Calculated properties

According to r²SCAN ΔSCF, interstitial Ir in β-Si3N4 (P63/m) (charge +3, atom: Ir with 6 N at 2.27 Å and 6 Si at 2.84 Å, part of the defect) (remark: such values missed their lab check, which had only other elements; the frozen core may make Ir's shifts too large) has an initial-state Ir 4f binding-energy shift with respect to the Ir interstitial with charge -3 of 7.44 eV.